Simulation summary

crystal  space group  theory  result
CsTlSnS3  P-1  r2SCAN+rVV10  EFG Vzz (Sn) 12.6 ×10²¹ V/m²; electric field gradient asymmetry η at the tin nucleus 0.77
F4KMoNaO2  P4/nmm  r2SCAN meta-GGA  EFG Vzz (K) 0.94 ×10²¹ V/m²; electric field gradient asymmetry η at the potassium nucleus 0.00; size of the K NMR quadrupolar coupling CQ 1.37 MHz; highest nuclear quadrupole resonance frequency of potassium 0.683 MHz; EFG Vzz (Na) -1.07 ×10²¹ V/m²; electric field gradient asymmetry η at the sodium nucleus 0.00